[TASK] cubic NaPbIrH₆ in #216, substitutional manganese impurity at the iridium site, on 1 of 4 sublattice sites: net spin magnetic moment per cell = 2 μ_B, maximum local spin moment = 2.417 μ_B